r2SCAN+rVV10 with HSE06 band edges run on rhombohedral KErS2 (10-14) contacted by tetragonal Pd4S (100) (remark: this method failed a lab check: a barrier's change between two metals on one substrate; 4f levels left out) finished: n-SBH = 1.42 eV, p-SBH = 1.78 eV
r2SCAN+rVV10 run on Cr (110)–ML MoTe2 interface finished: rigid work of separation = 1.654 J/m², height of the monolayer above the substrate surface = 2.459 angstrom, contact work function = 4.916 eV, E_vac(with sheet) − E_vac(without sheet) = -0.584 eV
r2SCAN with hybrid band edges run on amorphous BaO in contact with InGaAs2 (remark: a learned potential made the glass; this method failed its lab check) finished: CBO (BaO relative to InGaAs2) = 1.873 eV, VBO (hole barrier) = 1.303 eV
r2SCAN+rVV10 run on orthorhombic Mg2PN3 (100) with a cubic ThSe (100) overlayer finished: closest atomic contact across the interface = 2.44 angstrom, interface dipole = 1.12 eV
r2SCAN+rVV10 run on cubic Li2AgSb (100) with a cubic YN (100) overlayer finished: interface separation energy = 1.14 J/m², closest atomic contact across the interface = 1.98 angstrom, interface dipole = -0.48 eV
r2SCAN+rVV10 with HSE06 band edges run on tetragonal PbF4 (001) contacted by cubic TiRu (100) (remark: this method failed a lab check: a barrier's change between two metals on one substrate) finished: n-SBH = 0.00 eV, p-SBH = 3.75 eV
HSE run on O as an interstitial at the interface of NiSi2(001) on Si(001), 1.69×10¹⁴ per cm² (remark: a lone dopant may differ; an idealized interface; the same calculation in r2SCAN failed its lab check) finished: n-type Schottky barrier height = 0.37 eV, φ_B,p = 0.78 eV
r2SCAN with hybrid band edges run on amorphous Nb0.7Er0.3O2.2 on 4H-SiC (remark: a learned potential made the glass; 4f levels left out) finished: VBO (hole barrier) = 2.414 eV
r²SCAN run on TaPt3 on ZnO(0001) finished: specific interface energy γ_i = 1.29 J/m²
r2SCAN+rVV10 run on tetragonal RuO2 (100) with a tetragonal ZrSiO4 (110) overlayer (remark: this method missed its lab check) finished: bulk static ε_r of the film material along the surface normal = 12.5, surface-normal component of the film material's bulk electronic dielectric tensor = 3.83
r2SCAN with HSE06 band edges run on AlTc/amorphous ZrO2 (remark: a learned potential made the glass; doubtful) finished: p-SBH = 3.981 eV
r2SCAN+rVV10 with HSE06 band edges run on Pd (001)/Ga2O3 (100) (β-gallia type) stack finished: n-SBH = 0.91 eV; vs measured: Pd on Ga2O3 (β): Schottky barrier for electrons 1.27 eV (1.1e+17 carriers per cm³, n-type, e-beam evaporated contact, ideality factor 1.05, I-V)
r2SCAN+rVV10 run on RuAl (110)/In2O3 (110) (bixbyite type) stack (remark: the interface didn't stay intact) finished: interfacial spacing d = 0.97 angstrom
r²SCAN run on Al3Ti/amorphous Al2O3 (remark: a learned potential made the glass) finished: vacuum WF of the gate electrode with the dielectric removed = 4.157 eV, unrelaxed work of adhesion = 1.553 J/m²
r2SCAN+rVV10 run on P63/mmc Al5C3N(0001) on P-4m2 InGaAs2(112) [zincblende (110)] finished: interface separation energy = 0.42 J/m², closest atomic contact across the interface = 2.51 angstrom, interface dipole = -0.36 eV
r2SCAN with HSE06 band edges run on AlGaN2 (10-10)/PdIn interface (remark: this method failed its lab check) finished: n-SBH = 2.21 eV, p-SBH = 1.98 eV